Computed values

Task: estimate the r2SCAN+rVV10 result for a-(Si0.79Ti0.21)O2 (remark: a learned potential made the glass; the cells have voids).
Answer: mass density (ρ) 2.42 g cm⁻³

Task: estimate the r²SCAN result for amorphous Fe69Si15B11W5 (remark: a learned potential made the glass).
Answer: mass density (ρ) 7.777 g cm⁻³, mean coordination number ⟨r⟩ 12.201, bond length (mean) 2.531 Å and E_form -0.011 eV/atom